1. gas-phase reaction Ir(iPr-amd)(C2H4)2 → Ir(C2H4)2 + iPr-amd, iPr-amd: N,N'-diisopropylacetamidinato: a collision-limit estimate on ωB97M-V//PBE0-D3(BJ) (remark: not checked against measurements; unsure, as CCSD(T) disagrees) upper bound on log10(k∞/s⁻¹) at 200 °C -14.8, upper bound on log10(k∞/s⁻¹) at 300 °C -8.5, upper bound on log10(k∞/s⁻¹) at 400 °C -4.1
2. the gas-phase dissociative electron attachment e⁻ + CF3CH2 → CF3⁻ + CH2, parent molecule: 2,2,2-trifluoroethyl radical: ωB97M-V//ωB97X-D3(BJ) (remark: not checked against measurements) minimum energy thermochemically required for the reaction at 0 K 2.81 eV
3. amorphous carbon-doped silicon oxide (SiCOH) with a methyl/Si molar ratio of one third (represented by Si30C10O55H30), one Ne atom, at one cell's bottleneck, in a ring of 11 Si and 11 O atoms, centred 1.74 Å from the nearest atom of the undisturbed glass, closest contact Ne to H 2.16 Å, at the transition state: r2SCAN+rVV10 (remark: the glass is a bond-switching model) neon partial charge from Bader analysis -0.03 e, max. atomic displ. (host atoms) 0.48 Å, glass strain energy 0.14 eV
4. monoclinic HfO2, O_i defect, charge +2, C1 symmetry: RPBE at r2SCAN's lattice ⟨d(O–O)⟩ over 2 O neighbors of the defect O 1.507 Å
5. 4H-SiC [P63mc], P on C's site, 4H polytype, charge +1, on the C site with 4 Si at 1.89 Å, atom: C with 4 Si at 1.86 to 1.90 Å, 3.2 Å from the defect: r2SCAN ΔSCF (remark: such values missed their lab check) C 1s XPS chemical shift vs. the equivalent site in the defect-free crystal 0.46 eV, ΔEB(C 1s) relative to the perfect-crystal C site average 0.43 eV, initial-state component of the carbon 1s XPS chemical shift, referenced to the same crystallographic site in the defect-free host 0.48 eV, core-hole screening component of the carbon 1s XPS chemical shift vs. the same crystallographic site in the defect-free crystal -0.02 eV
6. α-quartz SiO2 [No. 154], O_i–O_i, charge +1, spin 1/2, about C2 symmetry, nucleus: O with 1 O at 1.16 Å, part of the defect and with the most spin, mean of 2 alike: r2SCAN on HSE06 geometries (remark: in a test radical the isotropic part was over 25% off the all-electron value) isotropic hyperfine interaction with the oxygen-17 nucleus -52.9 MHz, electron–nuclear dipolar coupling constant T for ¹⁷O (A∥ = A_iso + 2T) -88.2 MHz
7. SiO2 on 3C-SiC(001), C atom (bonded to 4 Si at 1.88 to 1.89 Å; 6.1 Å into the 3C-SiC from the interface) in a stack: HSE06 (remark: one small model of the interface) q_C (IAO, ground state) -1.05 e
8. Si-I, Al_Si–Cr_i, charge 0, spin 5/2, about C3v symmetry, nucleus: Al with 4 Si at 2.36 to 2.49 Å and 1 Cr at 2.51 Å, part of the defect, 2.51 Å from the atom with the most spin: PBEsol on HSE06 geometries e²qQ/h of ²⁷Al -12.5 MHz, ∫(ρ↑ − ρ↓) dV over the atom's Voronoi cell 0.108 electrons
9. vapor-phase elimination of atomic Br from MoBr2(CO)3 to give MoBr(CO)3: r2SCAN-D4//ωB97X-D3(BJ) (remark: not checked against measurements; a ground state's spin is unsure) BDE(0 K) 2.63 eV
10. CoCp2 adsorbed on bare Si0.5Ge0.5(100), with buckled dimers (p(2×2)), coverage 0.82 per nm², intact: r2SCAN+rVV10 (remark: partly dissociated, with a bond stretched by over 18%; one random arrangement of the alloy) shortest Co(adsorbate)-Ge(surface) bond length 2.35 Å, shortest C(adsorbate)-Si(surface) bond length 1.97 Å, largest adsorption-induced change in Co-C bond length 1.432 Å, largest change in C–C bond distance upon adsorption 0.063 Å, largest adsorption-induced change in C-H bond length 0.016 Å
11. clean (110) surface of RuAl, C atom (bonded to 3 H and Al) of intact adsorbed AlMeCl2, coverage 1.00 per nm²: PBEsol ΔSCF on r2SCAN+rVV10 geometries (remark: not checked against measurements; at best metastable, as a reacted form is lower) core-level C 1s binding-energy shift (relative to C bonded to 3 H and Al in gaseous AlMeCl2, after adding the adsorbate-free surface's work function) -2.61 eV
12. atomistic model 2 of SiO2 on the (001) surface of silicon, regular Si-Si bond with added H and Cl (charge 0; 1.0 Å into the Si from the interface; nearest its centre are Si at 1.2 Å, O at 1.4 Å and O at 1.5 Å) in a stack: PBEsol on HSE06 geometries (remark: atoms' shifts narrowly missed their lab check; one small model of the interface) defect-induced initial-state Si 2p CLS of a single atom at 1.2 Å from the centre of the defect 0.62 eV, defect-induced initial-state O 1s CLS of a single atom at 1.4 Å from the centre of the defect 0.04 eV, defect-induced initial-state O 1s CLS of a single atom at 1.5 Å from the centre of the defect 0.33 eV, defect-induced initial-state Si 2p CLS of a single atom at 2.7 Å from the centre of the defect -0.30 eV, defect-induced initial-state Si 2p CLS of a single atom at 2.9 Å from the centre of the defect 0.23 eV, initial-state Si 2p BE shift due to the defect for the atom with the lower of 2 distinct values 3.0 Å from its center -0.01 eV